## gaseous AsH2(tBu), name: (tert-butyl)arsine
G0W0@ωB97X-D3(BJ)//ωB97X-D3(BJ) results
remark: not checked against measurements
negative of the energy of occupied level 10 relative to vacuum, counted from the highest, degenerate levels grouped: 20.2 eV
negative of the energy of occupied level 11 relative to vacuum, counted from the highest, degenerate levels grouped: 22.5 eV
negative of the energy of occupied level 12 relative to vacuum, counted from the highest, degenerate levels grouped: 25.6 eV